Computed values

[r2SCAN molecular dynamics] bare θ-TaN(0001), ending in Ta, recoil ejection of N from the surface, kick along the outward normal to the N atom, which has 6 N-Ta bonds to the surface and lies 1.47 Å below the highest atom, 0.89 nm² cell at 0 K (remark: not checked against measurements; r2SCAN probably overstates the slab's magnetism): estimated outward kinetic energy of the ejected N atom after a recoil of 11.13 eV = 0.52 eV, estimated outward kinetic energy of the ejected N atom after a recoil of 13.27 eV = 2.88 eV
[r2SCAN molecular dynamics] initially clean Cu(111) surface with N at a coverage of 4.6 × 10¹⁴ cm⁻², recoil ejection of N from the surface, kick along the outward normal to the N atom, which has 4 N-Cu bonds to the surface and lies 0.03 Å below the highest atom, 0.66 nm² cell at 0 K (remark: not checked against measurements): estimated outward kinetic energy of the ejected N atom after a recoil of 5.551 eV = 0.39 eV, estimated outward kinetic energy of the ejected N atom after a recoil of 7.049 eV = 2.05 eV